TiSnSi (space group C2/c) by r2SCAN → magnetic moment 0.00 Bohr magnetons per atom
orthorhombic As2S5 (space group Pccn, no. 56) by HSE06 → magnetic moment 0.00 Bohr magnetons per atom
orthorhombic KGe3As3 (space group Pnma, no. 62) by r2SCAN → magnetic moment 0.00 Bohr magnetons per atom
hexagonal ScPtAl (space group P63/mmc, no. 194) by r2SCAN → magnetic moment 0.00 Bohr magnetons per atom
hexagonal SrIn2P2 (space group P63/mmc, no. 194) by r²SCAN+rVV10 → magnetic moment 0.00 Bohr magnetons per atom
trigonal MgGeTeO6 (space group P-31c, no. 163) by HSE06 → magnetic moment 0.00 Bohr magnetons per atom
Sn4SbTe3 (space group R-3m) by r²SCAN+rVV10 → magnetic moment 0.00 Bohr magnetons per atom
Dy2BC (space group Cmcm) by r2SCAN (remark: 4f moments left out) → magnetic moment 0.00 Bohr magnetons per atom
delta-TaN by r2SCAN → magnetic moment 0.00 Bohr magnetons per atom
monoclinic V2F7 (space group C2/c, no. 15) by r²SCAN+U → magnetic moment 0.00 Bohr magnetons per atom
CdCo2O4 (space group Fd-3m) by r2SCAN → magnetic moment 0.00 Bohr magnetons per atom
tetradymite-type Bi2Te2Se (space group R-3m, no. 166) by r2SCAN → magnetic moment 0.00 Bohr magnetons per atom
orthorhombic Ni5Zn2Sb (space group Cmmm, no. 65) by r2SCAN → magnetic moment 0.00 Bohr magnetons per atom
cubic Cu6TaNbSe8 (space group F-43m, no. 216) by r2SCAN → magnetic moment 0.00 Bohr magnetons per atom
Nd3GaO6 (space group Cmc21) by HSE06+D3 (remark: 4f moments left out) → magnetic moment 0.00 Bohr magnetons per atom
monoclinic Dy2NiTcO6 (space group P21/c, no. 14) by r²SCAN+U (remark: 4f moments left out) → magnetic moment 0.10 Bohr magnetons per atom
hexagonal LuInO3 (space group P63cm, no. 185) by r²SCAN+rVV10 → magnetic moment 0.00 Bohr magnetons per atom
tetragonal ZnGaAlTe4 (space group I-4, no. 82) by r2SCAN → magnetic moment 0.00 Bohr magnetons per atom
orthorhombic Fe13Ga3 (space group Amm2, no. 38) by r2SCAN → magnetic moment 2.11 Bohr magnetons per atom
orthorhombic CuCdAlS3 (space group C222, no. 21) by r²SCAN+rVV10 → magnetic moment 0.00 Bohr magnetons per atom
tetragonal Zn2GeSe4 (space group I-4, no. 82) by r²SCAN+rVV10 → magnetic moment 0.00 Bohr magnetons per atom
HfV2O6 (space group P42/mnm) by r²SCAN+U → magnetic moment 0.22 Bohr magnetons per atom
monoclinic Bi2MgTiO6 (space group P21/c, no. 14) by r2SCAN → magnetic moment 0.00 Bohr magnetons per atom
Sc2MoO6 (space group P321) by r²SCANh → magnetic moment 0.00 Bohr magnetons per atom